Computed values

## CdFr2H4 (space group No. 139), +3.6% shear strain between [001] and [110]
HISS results
theoretical minimum direct band gap: 2.923 eV
energy relative to the unstrained structure: 0.550 meV/atom
shear stress τ: 0.234 GPa

## GaIr2Mn (space group No. 123)
r²SCAN+rVV10 results
theoretical band gap E_g: 0.0 eV